First-principles data

Within r²SCAN, Rh2HfIn (space group Fm-3m) is found to have an interband ε2 (0.5 eV) of 4.1, an interband ε2 (0.75 eV) of 7.6, an interband ε2 (1 eV) of 13, an interband ε2 (1.25 eV) of 23, an interband ε2 (1.5 eV) of 19 and an interband ε2 (2 eV) of 14.
orthorhombic La4SbS3 (space group Pmmm) was studied in r²SCAN+rVV10, where its interband ε2 (0.5 eV) equals 28, its interband ε2 (0.75 eV) equals 9.6, its interband ε2 (1 eV) equals 4.7, its interband ε2 (1.25 eV) equals 2.6, its interband ε2 (1.5 eV) equals 2.2 and its interband ε2 (2 eV) equals 2.9.
orthorhombic Ca3Cu2Al9 (space group Immm) was studied in r²SCAN, where its interband ε2 (3 eV) equals 17 and its interband ε2 (5 eV) equals 5.0.
La2SiTe (space group R-3m) was studied in r²SCAN+rVV10, where its interband ε2 (3 eV) equals 9.9 and its interband ε2 (5 eV) equals 8.9.
Within r²SCAN, orthorhombic Y2Zn3Si (space group Pmm2) is found to have an interband ε2 (3 eV) of 7.7 and an interband ε2 (5 eV) of 9.8.
Within r²SCAN, hexagonal Ti3MnCu2Al3 (space group P-62m) is found to have an interband ε2 (3 eV) of 15 and an interband ε2 (5 eV) of 12.
Within r²SCAN, tetragonal Mn2CoIr (space group I-4m2) is found to have an interband ε2 (3 eV) of 22 and an interband ε2 (5 eV) of 7.8.
monoclinic La8Al2Ge (space group C2/m) was studied in r²SCAN, where its interband ε2 (3 eV) equals 12 and its interband ε2 (5 eV) equals 5.1.
Within r²SCAN, orthorhombic Mg6Ag5 (space group Immm) is found to have an interband ε2 (0.5 eV) of 135, an interband ε2 (0.75 eV) of 48, an interband ε2 (1 eV) of 23, an interband ε2 (1.25 eV) of 13, an interband ε2 (1.5 eV) of 9.8 and an interband ε2 (2 eV) of 11.
monoclinic Sr2Mg3Cu2 (space group C2/m) was studied in r²SCAN, where its interband ε2 (0.5 eV) equals 76, its interband ε2 (0.75 eV) equals 64, its interband ε2 (1 eV) equals 33, its interband ε2 (1.25 eV) equals 20, its interband ε2 (1.5 eV) equals 15 and its interband ε2 (2 eV) equals 11.
Within r²SCAN, hexagonal Zr3Ni2In3 (space group P-62m) is found to have an interband ε2 (3 eV) of 16 and an interband ε2 (5 eV) of 9.7.
tetragonal TaPdZn2 (space group P4/mmm) was studied in r²SCAN, where its interband ε2 (0.5 eV) equals 34, its interband ε2 (0.75 eV) equals 40, its interband ε2 (1 eV) equals 36, its interband ε2 (1.25 eV) equals 36, its interband ε2 (1.5 eV) equals 28 and its interband ε2 (2 eV) equals 12.
Within r²SCAN, tetragonal PtSn4 (space group P4/nbm) is found to have an interband ε2 (3 eV) of 17 and an interband ε2 (5 eV) of 6.4.
Within r²SCAN, tetragonal LaPdAuAl2 (space group P4/nmm) is found to have an interband ε2 (0.5 eV) of 80, an interband ε2 (0.75 eV) of 42, an interband ε2 (1 eV) of 31, an interband ε2 (1.25 eV) of 23, an interband ε2 (1.5 eV) of 17 and an interband ε2 (2 eV) of 13.
Within r²SCAN, tetragonal Ti4VCo5 (space group P4/mmm) is found to have an interband ε2 (0.5 eV) of 43, an interband ε2 (0.75 eV) of 22, an interband ε2 (1 eV) of 16, an interband ε2 (1.25 eV) of 13, an interband ε2 (1.5 eV) of 17 and an interband ε2 (2 eV) of 20.
Within r²SCAN, tetragonal Ca2Ni4CuGe3 (space group P-4m2) is found to have an interband ε2 (3 eV) of 7.4 and an interband ε2 (5 eV) of 5.9.
tetragonal LiEu2H4 (space group I4/mmm) was studied in r²SCAN, where its interband ε2 (0.5 eV) equals 7.5, its interband ε2 (0.75 eV) equals 5.9, its interband ε2 (1 eV) equals 3.5, its interband ε2 (1.25 eV) equals 5.6, its interband ε2 (1.5 eV) equals 7.3 and its interband ε2 (2 eV) equals 7.3.
Within r²SCAN, monoclinic HfZr2Au6 (space group C2/m) is found to have an interband ε2 (0.5 eV) of 44, an interband ε2 (0.75 eV) of 33, an interband ε2 (1 eV) of 24, an interband ε2 (1.25 eV) of 22, an interband ε2 (1.5 eV) of 19 and an interband ε2 (2 eV) of 21.
Within r²SCAN, monoclinic Y4COS2 (space group P2/m) is found to have an interband ε2 (3 eV) of 3.5 and an interband ε2 (5 eV) of 4.1.
monoclinic Mg2Ag3Ga2 (space group C2/m) was studied in r²SCAN, where its interband ε2 (0.5 eV) equals 55, its interband ε2 (0.75 eV) equals 38, its interband ε2 (1 eV) equals 25, its interband ε2 (1.25 eV) equals 24, its interband ε2 (1.5 eV) equals 24 and its interband ε2 (2 eV) equals 23.
orthorhombic Sc2ZnSe (space group Cmcm) was studied in r²SCAN, where its interband ε2 (3 eV) equals 5.8 and its interband ε2 (5 eV) equals 6.1.
Within r²SCAN, tetragonal TiAl14 (space group P42/mnm) is found to have an interband ε2 (3 eV) of 17 and an interband ε2 (5 eV) of 3.1.
Within r²SCAN, monoclinic Mg3Au4Zn2 (space group C2/m) is found to have an interband ε2 (3 eV) of 7.6 and an interband ε2 (5 eV) of 3.6.
tetragonal Ni4CuZn5 (space group P4/mmm) was studied in r²SCAN, where its interband ε2 (0.5 eV) equals 43, its interband ε2 (0.75 eV) equals 29, its interband ε2 (1 eV) equals 23, its interband ε2 (1.25 eV) equals 20, its interband ε2 (1.5 eV) equals 18 and its interband ε2 (2 eV) equals 12.